NbPtAl in F-43m, no. 216 by PET-MAD-S 1.6 (machine-learned potential) → E_form -0.75 eV per atom
In5Al2As4P3 in R3m by r2SCAN meta-GGA → E_form -0.44 eV per atom